Computed values

Formula & System & Method & Remark & Result \\
\hline
clean Al(111) surface & N atom (bonded to 2 C and Hf; one of 2 alike) of intact adsorbed HfCp(NMe2)3, surface coverage 0.91 nm⁻² & r2SCAN on r2SCAN+rVV10 geometries & the hole is probably overscreened in this small cell; a charge-transfer final state, so the main line may lie higher & Bader charge on N in the core-hole state, including the charge of the hole -1.20 e; increase in the adsorbate's Bader electron population with the core hole (an overestimate of the charge transfer) 0.70 \\
clean Cu(111) surface & N atom (bonded to 2 C and W, and to Cu of the surface; one of 2 alike) of intact adsorbed W(NtBu)2(NMe2)2, surface coverage 0.67 nm⁻² & r2SCAN on r2SCAN+rVV10 geometries & - & ground-state Bader charge of N -1.21 e; Bader charge on N in the core-hole state, including the charge of the hole -1.18 e; increase in the adsorbate's Bader electron population with the core hole (an overestimate of the charge transfer) 0.62 \\